DFT results

When CdMg4S5 (space group R3m) is calculated with PET-OMAD-S (machine-learned potential), the shear modulus (Hill average) is 16.61 GPa, the Young's modulus (Hill average) is 45.42 GPa, the elastic constant C11 is 81.25 GPa, the elastic constant C12 is 49.55 GPa, the elastic constant C13 is 41.80 GPa and the elastic constant C33 is 83.26 GPa.
When 4H-SiC (input structure: variant 1 in space group P63mc) is calculated with GFN1-xTB (tight binding), the shear modulus (Hill average) is 135.0 GPa, the Young's modulus (Hill average) is 331.8 GPa, the energy relative to the P-6m2 structure is -394.7 meV/atom, the Poisson's ratio (Hill average) is 0.229 and the Vickers hardness (empirical estimate) is 20.39 GPa. In experiments on SiC (P63mc), the Young's modulus is 480 GPa (4H, single crystal, 298 K, p-type layer, doubly-clamped beams, resonant beam frequency), the Poisson's ratio is 0.21 (4H, 298 K) and the Knoop hardness is 24.47 GPa (4-layer polytype, ceramic, 300 g load, mixed 4H/6H, powder with 0.22 wt% O). In experiments on SiC (alpha, P63mc), the shear modulus is 192 GPa (293 K).